[rev-vdW-DF2] Ga3In2P3As2 (R3m, rhombohedral): cell volume per atom = 24 Å³ per atom